Calculations on rhombohedral CuBa$_{2}$O$_{2}$F [R$\bar{3}$m] with PBEsol yield a shear modulus (Hill average) of 13.39 GPa, a Young's modulus (Hill average) of 36.91 GPa, an elastic constant C11 of 82.23 GPa, an elastic constant C12 of 54.39 GPa and an elastic constant C13 of 39.34 GPa.